Calculated properties

tetragonal CdAlGaSe4 (space group I-4, #82) by LAK -> enthalpy of formation -0.87 eV atom⁻¹